At the ωB97X-D3(BJ) level, the product complex for the gas-phase ligand-exchange reaction MoCl$_{5}$ + Al(C$_{2}$H$_{5}$)$_{3}$ → Mo(C$_{2}$H$_{5}$)Cl$_{4}$ + Al(C$_{2}$H$_{5}$)$_{2}$Cl (calculated as a doublet) shows a Mo-Cl distance (bond that the reaction breaks) of 2.59 Å, a Mo-Cl Mayer bond order (bond that the reaction breaks) of 0.56, a Al-C distance (bond that the reaction breaks) of 3.47 Å, a Al-C Mayer bond order (bond that the reaction breaks) of 0.00, a Mo-C distance (bond that the reaction forms) of 2.10 Å and a Mo-C Mayer bond order (bond that the reaction forms) of 1.09.
At the ωB97X-D3(BJ) level, the gas-phase protolysis MoCp2Cl2 + N2H4 → Mo(NH2NH)Cp2Cl + HCl shows a Mo-Cl distance (reacting bond in the first reactant) of 2.44 Å, a Mo-Cl Mayer bond order (reacting bond in the first reactant) of 0.91, a Hirshfeld charge on the Mo in the first reactant of 0.50 e, a H-N distance (reacting bond in the second reactant) of 1.02 Å and a H-N Mayer bond order (reacting bond in the second reactant) of 0.99.
According to ωB97X-D3(BJ), the reactant complex of the gas-phase ligand exchange Mo((CH3)3CN)2Cl2 + BH3 → MoH((CH3)3CN)2Cl + BH2Cl (singlet) has a Mo-Cl distance (bond that the reaction breaks) of 2.28 Å, a Mo-Cl Mayer bond order (bond that the reaction breaks) of 1.04, a B-H distance (bond that the reaction breaks) of 1.26 Å, a B-H Mayer bond order (bond that the reaction breaks) of 0.70, a Mo-H distance (bond that the reaction forms) of 2.10 Å and a Mo-H Mayer bond order (bond that the reaction forms) of 0.26.
At the ωB97X-D3(BJ) level, MoH$_{2}$Cl$_{2}$ + AlH$_{3}$ → MoH$_{3}$Cl + AlH$_{2}$Cl (gas-phase ligand exchange) shows a Mo-Cl distance (reacting bond in the first reactant) of 2.23 Å, a Mo-Cl Mayer bond order (reacting bond in the first reactant) of 1.09, a Hirshfeld charge on the Mo in the first reactant of 0.56 e, a Al-H distance (reacting bond in the second reactant) of 1.59 Å, a Al-H Mayer bond order (reacting bond in the second reactant) of 0.95 and a Hirshfeld charge on the Al in the second reactant of 0.49 e.
According to ωB97X-D3(BJ), the entrance-channel complex of gas-phase protonolysis, MoOCl$_{3}$ + HN(CH$_{3}$)$_{2}$ → MoO(N(CH$_{3}$)$_{2}$)Cl$_{2}$ + HCl (calculated as a doublet) has a Mo-Cl distance (bond that the reaction breaks) of 2.32 Å, a Mo-Cl Mayer bond order (bond that the reaction breaks) of 0.94, a H-N distance (bond that the reaction breaks) of 1.02 Å, a H-N Mayer bond order (bond that the reaction breaks) of 0.94, a Mo-N distance (bond that the reaction forms) of 2.24 Å and a Mo-N Mayer bond order (bond that the reaction forms) of 0.47.
According to ωB97X-D3(BJ), the protonolysis reaction MoH$_{2}$Cl$_{3}$(g) + H$_{2}$(g) → MoH$_{3}$Cl$_{2}$(g) + HCl(g) has a Mo-Cl distance (reacting bond in the first reactant) of 2.25 Å, a Mo-Cl Mayer bond order (reacting bond in the first reactant) of 1.08, a Hirshfeld charge on the Mo in the first reactant of 0.56 e, a H-H distance (reacting bond in the second reactant) of 0.76 Å and a H-H Mayer bond order (reacting bond in the second reactant) of 1.00.
At the ωB97X-D3(BJ) level, the gas-phase ligand exchange MoO2(acac)2 + Al(CH3)2Cl → MoO2(acac)Cl + Al(acac)(CH3)2 (acac: acetylacetonate) shows a Mo-Cl distance (new bond in the first product) of 2.30 Å, a Mo-Cl Mayer bond order (new bond in the first product) of 0.99, a Hirshfeld charge on the Mo in the first product of 0.92 e, a Al-O distance (new bond in the second product) of 1.85 Å, a Al-O Mayer bond order (new bond in the second product) of 1.34 and a Hirshfeld charge on the Al in the second product of 0.50 e.
At the ωB97X-D3(BJ) level, the product complex of the gas-phase abstraction Mo((CH3)3CN)2Cl2 + H → Mo((CH3)3CN)2Cl + HCl (calculated as a doublet) shows a Mo-Cl distance (bond that the reaction breaks) of 2.65 Å, a Mo-Cl Mayer bond order (bond that the reaction breaks) of 0.36, a H-Cl distance (bond that the reaction forms) of 1.32 Å and a H-Cl Mayer bond order (bond that the reaction forms) of 0.84.